crystal	space group	theory	remark	largest atomic magnetic moment [Bohr magnetons]	saturation magnetization [T]	magnitude of the spin polarization at the Fermi level [%]	energy of the lowest non-ferromagnetic order relative to the ferromagnetic state [meV per magnetic atom]	experiment
Ba2DyCu4O8	Cmmm	DFT-r2SCAN	4f moments left out	0.47	0.00	0.0	-40	ordered moment = 5.9 μB (powder, for Dy, along c, saturation, neutron diffraction)
CeNiBi	P6₃/mmc, hexagonal	r²SCAN+rVV10	-	1.04	0.17	82	4	-